Simulation summary

TiAl3N4 (Pm-3m) was studied in LDA (VWN), where its theoretical electronic band gap equals 0.00 eV.
C8H12N4 (P-1, No. 2) was studied in HSE06+D3 (remark: doubtful), where its harmonic average of the effective mass of holes over crystal directions equals 8.335 m₀.